According to r2SCAN, Mg3As2 (Pn-3m) (+2.4% biaxial strain in the (001) plane) has a strain energy of 9.293 meV per atom and an average in-plane normal stress (+ tensile, − compressive) of 2.568 GPa.
At the GFN1-xTB (tight binding) level, B2NP (P3m1) (+2% biaxial strain in the (11-20) plane, other dimensions held) shows a strain energy of 12.71 meV per atom and an average in-plane normal stress (+ tensile, − compressive) of 10.79 GPa.